Calculated properties

r2SCAN gives a neutral Li vacancy in LiF2H in R-3m (32-atom cell, from the pure elements) a defect formation energy of 8.02 eV.
PET-MAD-S 1.6 (machine-learned potential) gives ScTi2Sb in Cmcm, #63 a lowest optical phonon at the zone centre (negative if imaginary) of 76.94 cm⁻¹.
PBEsol predicts that a slab model of the (001) surface of CrRh2 (thickness of about 11 Å, with substitution of the outermost Cr by Mo) has a computed band gap of 0.00 eV.
r²SCAN0 predicts that an I dopant on an At site (4-fold site) in CsCaAt3 in Cmcm, #63 (with 8.33% iodine) has a computed widest gap near the Fermi level of 4.720 eV and a computed gap between filled and empty levels of 4.720 eV.
PBEsol gives a (100)-oriented Ca2ZrO4 surface in Pbam, #55 (film thickness 8.5 Å) a surface energy of 1.42 J/m².
HSE06 predicts that a Sb dopant on an As site in CuCo2As2O8 in P-1, #2 (1/8 substitution) (remark: doubtful) has a computed widest gap near the Fermi level of 2.666 eV.
r²SCAN+SOC gives Ir3B2 in Fdd2 an energy of formation of -0.19 eV per atom.
r2SCAN predicts that a Sn dopant on a Ga site (site 1 of 5) in Ga5Al2As5Sb2 in P1, #1 (1/10 substitution) (remark: doubtful) has a substitution energy of 1.41 eV.
r2SCAN predicts that a (010)-oriented SrBiF5 surface in C2/c, #15 (film thickness 8.0 Å) has an electron affinity of 1.28 eV.
PBEsol gives the (010) surface of TiNiCu2 in P21/m (3.8 Å film) a density of states within about 0.2 eV of the Fermi level of 0.680 states/eV per atom.
vdW-DF-cx predicts that a (100)-oriented CaHf2Ir2 surface in I4/mmm, #139 (film thickness 6.6 Å) has a computed band gap of 0.00 eV.
r2SCAN gives Sb substituting for Sn in Pb4SnSe5 in R-3m (1 in 4) a lattice constant a of 4.350 Å, a mean distance from the doped site to its 6 nearest neighbours of 2.941 Å and a change in volume per atom of -0.092 %.
optPBE-vdW gives Ge substituting for As in In3AlAsSb3 in Amm2 (1 in 4) a computed gap between filled and empty levels of 0.000 eV.
PBEsol gives a neutral Al vacancy (4-fold site) in θ-Al2O3 in C2/m (30-atom cell) a net spin moment of the cell of 3 μB and a largest spin moment on one atom of 0.609 μB.
PBEsol predicts that a slab model of the (100) surface of Au3CuIn (~8 Å thick, indexed on the ordered crystal's axes, outermost In replaced by Ag) (remark: doubtful) has a density of states within about 0.2 eV of the Fermi level of 0.334 states/eV per atom.
PBEsol gives Mg2NiPdO6 in R3 a shear modulus (Hill average) of 81.23 GPa, a Young's modulus (Hill average) of 210.7 GPa, a highest zone-centre vibration of the computed cell of 658.2 cm⁻¹, an energy of mixing from MgNiO3 and MgPdO3 in the R-3 structure of 6.541 meV/atom, a Poisson's ratio (Hill average) of 0.297 and a longitudinal speed of sound in a polycrystal of 7.349 km/s.